Computed values

We ran r2SCAN + spin-orbit coupling on negative charge carriers (e⁻) in monoclinic GaNa5Ge2 in #11 (remark: The undoped crystal's own electrons and holes change the coefficient by 10 μV/K or more up to 10¹⁸ per cm³ at 600 K and up to 10¹⁹ at 900 K, and the second set's often at heavier doping and lower temperature too. Those values hang on the gap, and on giving electrons and holes the same relaxation time. r2SCAN usually makes a gap too narrow. HSE06 gives these bands a gap of 0.38 eV) and found that its highest power factor over relaxation time (300 K) is 9.9 ×10¹⁰ W/(m K² s), its highest power factor over relaxation time (600 K) is 27 ×10¹⁰ W/(m K² s) and its highest power factor over relaxation time (900 K) is 43 ×10¹⁰ W/(m K² s).
When holes in Cu2MgSiTeSe3 in Cm is calculated with r2SCAN + spin-orbit coupling (remark: The undoped crystal's own electrons and holes change the coefficient by 10 μV/K or more up to 10¹⁸ per cm³ at 900 K, and the second set's often at heavier doping and lower temperature too. Those values hang on the gap, and on giving electrons and holes the same relaxation time. r2SCAN usually makes a gap too narrow. HSE06 gives these bands a gap of 1.70 eV), the highest power factor over relaxation time (300 K) is 17 ×10¹⁰ W/(m K² s), the highest power factor over relaxation time (600 K) is 44 ×10¹⁰ W/(m K² s) and the highest power factor over relaxation time (900 K) is 64 ×10¹⁰ W/(m K² s).